Simulation summary

With r²SCAN, we obtain for a substitutional Hf impurity at the Nb site in double perovskite NbCoSr2O6 (space group Fm-3m, cubic) (1 in 4) (remark: doubtful: the cells may be in different spin or electronic states, so their differences needn't come from the stated change) an a-axis lattice constant of 7.929 Å, an average bond length at the dopant site (6 nearest neighbors) of 2.055 Å and a ΔV/V (per-atom volumes) of 6.604 %.
With GGA-PBEsol, we obtain for a substitutional Bi impurity at the Nb site in A15 IrNb3 (1 in 24) an a-axis lattice constant of 5.129 Å, an average bond length at the dopant site (14 nearest neighbors) of 3.032 Å and a ΔV/V (per-atom volumes) of 0.975 %.
Calculations on AuCs2As (space group Cmcm, orthorhombic) with HSE06 yield an a-axis lattice constant of 11.17 Å, a lattice parameter b of 7.873 Å, a c of 6.865 Å, a ρ of 5.914 g cm⁻³, a mean nearest-neighbour distance of 3.117 Å and an average distance from As to its 2 nearest neighbors of 2.501 Å.
With r²SCAN, we obtain for a substitutional Rh impurity at the In site in inverse perovskite InTi3N (1 in 8) an a-axis lattice constant of 4.173 Å, an average bond length at the dopant site (12 nearest neighbors) of 2.879 Å and a ΔV/V (per-atom volumes) of -0.603 %.